Pd5PtGe3 [Amm2, no. 38] was studied in PET-OMat-S (machine-learned potential), where its Voigt–Reuss–Hill shear modulus equals 36.36 GPa, its Hill Young's modulus E_H equals 101.0 GPa, its highest zone-center phonon frequency of the computed cell equals 230.6 cm^-1, its energy of mixing ΔE_mix (reference states: Pt2Ge and Pd2Ge, both in space group P-62m) equals -18.05 meV atom⁻¹, its isotropic Poisson ratio (VRH) equals 0.389 and its longitudinal sound velocity v_l (polycrystalline) equals 4.222 km s⁻¹.
Within PET-OMat-S (machine-learned potential), Mo3WCo2Ni8Cu2 [I4/mmm] is found to have a Voigt–Reuss–Hill shear modulus of 63.57 GPa, a Hill Young's modulus E_H of 173.8 GPa, a highest zone-center phonon frequency of the computed cell of 256.5 cm^-1, an energy of mixing ΔE_mix (reference states: W2CoNi4Cu and Mo2CoNi4Cu, both in space group P4/mmm) of 2.943 meV atom⁻¹, an isotropic Poisson ratio (VRH) of 0.367 and a longitudinal sound velocity v_l (polycrystalline) of 5.443 km s⁻¹.
Y4SiPTeSe [P2/m, no. 10] was studied in PET-OMat-S (machine-learned potential), where its Voigt–Reuss–Hill shear modulus equals 42.23 GPa, its Hill Young's modulus E_H equals 105.0 GPa, its highest zone-center phonon frequency of the computed cell equals 302.3 cm^-1, its energy of mixing ΔE_mix (reference states: Y4SiPSe2 and Y4SiPTe2, both in space group P2/m) equals 13.75 meV atom⁻¹, its isotropic Poisson ratio (VRH) equals 0.243 and its longitudinal sound velocity v_l (polycrystalline) equals 4.949 km s⁻¹.
CaCu3Si4O12 [Im-3, no. 204] was studied in MACE-MPA-0 (machine-learned potential), where its Voigt–Reuss–Hill shear modulus equals 153.4 GPa, its Hill Young's modulus E_H equals 381.5 GPa, its c11 equals 419.7 GPa, its c12 equals 161.4 GPa, its c44 equals 172.2 GPa and its highest zone-center phonon frequency of the computed cell equals 709.6 cm^-1.
Pt7Ni4 [P-1, no. 2] was studied in MEAM (force field), where its Voigt–Reuss–Hill shear modulus equals 68.85 GPa, its Hill Young's modulus E_H equals 189.1 GPa, its isotropic Poisson ratio (VRH) equals 0.373, its longitudinal sound velocity v_l (polycrystalline) equals 4.384 km s⁻¹, its speed of sound (shear waves, polycrystal) equals 1.973 km s⁻¹ and its Debye temperature from elastic constants equals 277.1 K.
TaAuAg [P4/nmm, no. 129] was studied in PET-MAD-S 1.6 (machine-learned potential), where its Voigt–Reuss–Hill shear modulus equals 22.86 GPa, its Hill Young's modulus E_H equals 64.73 GPa, its c11 equals 157.9 GPa, its c12 equals 103.9 GPa, its c13 equals 114.3 GPa and its c33 equals 179.6 GPa.
Within EAM (force field), CoPtPdNi [I-4m2] is found to have a Voigt–Reuss–Hill shear modulus of 60.20 GPa, a Hill Young's modulus E_H of 164.9 GPa, a c11 of 269.5 GPa, a c12 of 179.6 GPa, a c13 of 191.6 GPa and a c33 of 236.3 GPa.
Within MACE-MPA-0 (machine-learned potential), Ba4CuAu3As4 [Imm2, no. 44] is found to have a Voigt–Reuss–Hill shear modulus of 31.96 GPa, a Hill Young's modulus E_H of 79.51 GPa, a highest zone-center phonon frequency of the computed cell of 171.8 cm^-1, an energy of mixing ΔE_mix (reference states: BaCuAs and BaAuAs, both in space group P63/mmc) of 4.465 meV atom⁻¹, an isotropic Poisson ratio (VRH) of 0.244 and a longitudinal sound velocity v_l (polycrystalline) of 3.538 km s⁻¹.
Within BEEF-vdW, barium oxide (BaO) [F-43m, no. 216] is found to have a Voigt–Reuss–Hill shear modulus of 9.80 GPa, a Hill Young's modulus E_H of 27.48 GPa, a c11 of 52.80 GPa, a c12 of 44.02 GPa, a c44 of 16.62 GPa and an isotropic Poisson ratio (VRH) of 0.402. Experimentally, BaO (rock salt, Fm-3m) has a shear modulus of 35.37 GPa (298 K, adiabatic, Hill average of single-crystal constants, ultrasonic pulse) and a Poisson's ratio of 0.282 (280 K, adiabatic, Hill average of single-crystal constants, ultrasonic pulse).
Ta2Nb2W5 [Immm, no. 71] was studied in PET-OMat-S (machine-learned potential), where its Voigt–Reuss–Hill shear modulus equals 78.08 GPa, its Hill Young's modulus E_H equals 211.0 GPa, its highest zone-center phonon frequency of the computed cell equals 226.9 cm^-1, its energy of mixing ΔE_mix (reference states: Nb4W5 and Ta4W5, both in space group I4/mmm) equals -0.658 meV atom⁻¹, its isotropic Poisson ratio (VRH) equals 0.351 and its longitudinal sound velocity v_l (polycrystalline) equals 4.626 km s⁻¹.
Within PET-OMat-S (machine-learned potential), Nb2Cr3Mo [R-3m, no. 166] is found to have a Voigt–Reuss–Hill shear modulus of 51.92 GPa, a Hill Young's modulus E_H of 144.0 GPa, a highest zone-center phonon frequency of the computed cell of 376.5 cm^-1, an energy of mixing ΔE_mix (reference states: NbCr2 and NbMo2, both in space group Fd-3m) of 8.083 meV atom⁻¹, an isotropic Poisson ratio (VRH) of 0.386 and a longitudinal sound velocity v_l (polycrystalline) of 5.864 km s⁻¹.
Within PET-MAD-S 1.6 (machine-learned potential), Be2SnSiSb2As2 [P1] is found to have a Voigt–Reuss–Hill shear modulus of 41.24 GPa, a Hill Young's modulus E_H of 101.4 GPa, a highest zone-center phonon frequency of the computed cell of 532.8 cm^-1, an energy of mixing ΔE_mix (reference states: Be2SnSiAs4 and Be2SnSiSb4, both in space group I-4) of 20.38 meV atom⁻¹, an isotropic Poisson ratio (VRH) of 0.229 and a longitudinal sound velocity v_l (polycrystalline) of 4.852 km s⁻¹.
CdIn4As4Se [R3m, no. 160] was studied in PBEsol, where its Voigt–Reuss–Hill shear modulus equals 23.84 GPa, its Hill Young's modulus E_H equals 62.44 GPa, its c11 equals 92.17 GPa, its c12 equals 38.85 GPa, its c13 equals 32.87 GPa and its c33 equals 98.40 GPa.
Within PBEsol, ordered PbS0.6Se0.4 [C2/m, no. 12] is found to have a Voigt–Reuss–Hill shear modulus of 31.56 GPa, a Hill Young's modulus E_H of 79.97 GPa, an isotropic Poisson ratio (VRH) of 0.267, a longitudinal sound velocity v_l (polycrystalline) of 3.521 km s⁻¹ and a speed of sound (shear waves, polycrystal) of 1.986 km s⁻¹.
Ni4Cu3Zn [I4/mmm, no. 139] was studied in PBEsol, where its Voigt–Reuss–Hill shear modulus equals 59.19 GPa, its Hill Young's modulus E_H equals 161.0 GPa, its c11 equals 341.2 GPa, its c12 equals 51.67 GPa, its c13 equals 183.2 GPa and its c33 equals 210.8 GPa.
MgSn4Te5 [R-3m] was studied in PET-MAD-S 1.6 (machine-learned potential), where its Voigt–Reuss–Hill shear modulus equals 21.55 GPa, its Hill Young's modulus E_H equals 54.62 GPa, its c11 equals 64.12 GPa, its c12 equals 23.25 GPa, its c13 equals 29.32 GPa and its c33 equals 60.43 GPa.
Fe2Pt3Ni4 [C2/m] was studied in EAM (force field), where its Voigt–Reuss–Hill shear modulus equals 53.38 GPa, its Hill Young's modulus E_H equals 146.7 GPa, its highest zone-center phonon frequency of the computed cell equals 264.0 cm^-1, its isotropic Poisson ratio (VRH) equals 0.374, its longitudinal sound velocity v_l (polycrystalline) equals 4.293 km s⁻¹ and its speed of sound (shear waves, polycrystal) equals 1.923 km s⁻¹.
In3Ga2AsNSb3 [P1, no. 1] was studied in SevenNet-l3i5+D3(BJ) (machine-learned potential), where its Voigt–Reuss–Hill shear modulus equals 17.68 GPa, its Hill Young's modulus E_H equals 46.02 GPa, its highest zone-center phonon frequency of the computed cell equals 379.5 cm^-1, its energy of mixing ΔE_mix (reference states: In3Ga2N2Sb3 and In3Ga2As2Sb3, both in space group C2) equals 15.22 meV atom⁻¹, its isotropic Poisson ratio (VRH) equals 0.301 and its longitudinal sound velocity v_l (polycrystalline) equals 3.235 km s⁻¹.
ordered Mg0.25Zn0.25Hg0.5S0.25Te0.75 [Amm2, no. 38] was studied in PET-MAD-S 1.6 (machine-learned potential), where its Voigt–Reuss–Hill shear modulus equals 14.89 GPa, its Hill Young's modulus E_H equals 39.89 GPa, its highest zone-center phonon frequency of the computed cell equals 291.6 cm^-1, its energy of mixing ΔE_mix (reference states: MgZn3STe3 and MgHg3STe3, both in space group Amm2) equals 16.90 meV atom⁻¹, its isotropic Poisson ratio (VRH) equals 0.340 and its longitudinal sound velocity v_l (polycrystalline) equals 3.163 km s⁻¹.
MoW4Al [C2/m, no. 12] was studied in EAM (force field), where its Voigt–Reuss–Hill shear modulus equals 110.8 GPa, its Hill Young's modulus E_H equals 288.5 GPa, its highest zone-center phonon frequency of the computed cell equals 318.1 cm^-1, its energy of mixing ΔE_mix (reference states: Mo5Al and W5Al, both in space group C2/m) equals 15.90 meV atom⁻¹, its isotropic Poisson ratio (VRH) equals 0.302 and its longitudinal sound velocity v_l (polycrystalline) equals 5.166 km s⁻¹.
AgAl8 [I4/mmm] was studied in EAM (force field), where its Voigt–Reuss–Hill shear modulus equals 26.31 GPa, its Hill Young's modulus E_H equals 71.61 GPa, its c11 equals 123.8 GPa, its c12 equals 63.19 GPa, its c13 equals 71.41 GPa and its c33 equals 113.6 GPa.
Mg2ScZn [P4mm, no. 99] was studied in MACE-MPA-0 (machine-learned potential), where its Voigt–Reuss–Hill shear modulus equals 25.57 GPa, its Hill Young's modulus E_H equals 64.66 GPa, its c11 equals 75.29 GPa, its c12 equals 21.51 GPa, its c13 equals 40.77 GPa and its c33 equals 55.33 GPa.
KNaAsH [P3m1, no. 156] was studied in PBEsol, where its Voigt–Reuss–Hill shear modulus equals 8.74 GPa, its Hill Young's modulus E_H equals 22.43 GPa, its c11 equals 42.94 GPa, its c12 equals 16.80 GPa, its c13 equals 3.51 GPa and its c33 equals 28.61 GPa.
La3Zn2Sn2 [Immm] was studied in MACE-MPA-0 (machine-learned potential), where its Voigt–Reuss–Hill shear modulus equals 24.14 GPa, its Hill Young's modulus E_H equals 62.56 GPa, its isotropic Poisson ratio (VRH) equals 0.296, its longitudinal sound velocity v_l (polycrystalline) equals 3.590 km s⁻¹, its speed of sound (shear waves, polycrystal) equals 1.934 km s⁻¹ and its Debye temperature from elastic constants equals 209.6 K.
Within PBEsol, HgGa2S2Se2 [C2, no. 5] is found to have a Voigt–Reuss–Hill shear modulus of 21.64 GPa, a Hill Young's modulus E_H of 54.77 GPa and an isotropic Poisson ratio (VRH) of 0.266.
Within Stillinger-Weber (force field), Hg5S2Se2Te [I-4m2] is found to have a Voigt–Reuss–Hill shear modulus of 18.29 GPa, a Hill Young's modulus E_H of 49.31 GPa, a c11 of 76.93 GPa, a c12 of 37.38 GPa, a c13 of 46.04 GPa and a c33 of 74.34 GPa.
Within PBEsol, ordered Hf0.8Ti0.2Zn [P4/mmm, no. 123] is found to have a Voigt–Reuss–Hill shear modulus of 53.45 GPa, a Hill Young's modulus E_H of 140.6 GPa, a c11 of 161.3 GPa, a c12 of 108.8 GPa, a c13 of 111.6 GPa and a c33 of 157.8 GPa.
Ba3MoO6 [R-3, no. 148] was studied in PBEsol, where its Voigt–Reuss–Hill shear modulus equals 22.52 GPa, its Hill Young's modulus E_H equals 62.25 GPa, its c11 equals 129.8 GPa, its c12 equals 66.76 GPa, its c13 equals 71.80 GPa and its c33 equals 113.8 GPa.
Within MACE-MPA-0 (machine-learned potential), AgCuGa4 [P4/mmm, no. 123] is found to have a Voigt–Reuss–Hill shear modulus of 15.63 GPa, a Hill Young's modulus E_H of 43.21 GPa, a c11 of 84.27 GPa, a c12 of 42.45 GPa, a c13 of 54.84 GPa and a c33 of 78.22 GPa.
Cs3Tl2GaO6 [C2/m, no. 12] was studied in PBEsol, where its Voigt–Reuss–Hill shear modulus equals 30.96 GPa, its Hill Young's modulus E_H equals 83.14 GPa, its energy of mixing ΔE_mix (reference states: CsTlO2 and CsGaO2, both in space group R-3m) equals 5.227 meV atom⁻¹, its isotropic Poisson ratio (VRH) equals 0.343, its longitudinal sound velocity v_l (polycrystalline) equals 4.011 km s⁻¹ and its speed of sound (shear waves, polycrystal) equals 1.962 km s⁻¹.
Within PET-OMat-S (machine-learned potential), Sr5Sn2 [C2/c, no. 15] is found to have a Voigt–Reuss–Hill shear modulus of 8.03 GPa, a Hill Young's modulus E_H of 21.26 GPa, an isotropic Poisson ratio (VRH) of 0.323, a longitudinal sound velocity v_l (polycrystalline) of 2.869 km s⁻¹, a speed of sound (shear waves, polycrystal) of 1.466 km s⁻¹ and a Debye temperature from elastic constants of 139.7 K.
Within PET-OMat-S (machine-learned potential), Co8Li3ZnGe4 [I4/mmm, no. 139] is found to have a Voigt–Reuss–Hill shear modulus of 68.15 GPa, a Hill Young's modulus E_H of 170.8 GPa, a highest zone-center phonon frequency of the computed cell of 467.4 cm^-1, an energy of mixing ΔE_mix (reference states: Co2ZnGe and Co2LiGe, both in space group P4/mmm) of -26.34 meV atom⁻¹, an isotropic Poisson ratio (VRH) of 0.253 and a longitudinal sound velocity v_l (polycrystalline) of 5.212 km s⁻¹.